DFT results

At the r2SCAN level, CeIrSi3 [#107] (remark: doubtful) shows a net magnetization of 0.17 μB/atom.

At the optB88-vdW level, KSnBrI2 [#11] shows a K_0 of 14 GPa.

At the vdW-DF3-opt2 level, Zr2Ti4CuAgN2 [I4/mmm] shows a computed energy band gap of 0.00 eV.

According to r2SCAN, CsIn5Bi2 [#156] (remark: without LO-TO splitting) has an ω_max(Γ) of 168 cm^-1.

At the HSE06 level, Ta4Re [#166] shows a formation energy of -0.27 eV atom⁻¹.

According to SCAN, Ga2Sb [#194] (uniaxial strain ∥ [0001]: +2.4%) has a volume of 21.7 Å³/atom.

According to r2SCAN+D3(BJ), InGaS2Se [#36] (uniaxial strain ∥ [010]: -0.75%) has a volume of 23.2 Å³/atom.

According to r2SCAN, CrGe2 [#69] has a density of states within about 0.4 eV of the Fermi energy of 0.238 states/eV per atom and a highest Gamma-point phonon wavenumber of the calculated cell of 301.2 cm^-1.